Computed values

Task: estimate the GGA-PBEsol result for a (110) thin film of Al<sub>2</sub>NiPt (thickness of about 8 Å, with substitution of the outermost Al by Fe).
Answer: N(E) within ~0.2 eV of E<sub>F</sub> 0.998 states/eV per atom, near-E<sub>F</sub> spin polarization -60.60 % and largest on-site spin moment 3.162 Bohr magnetons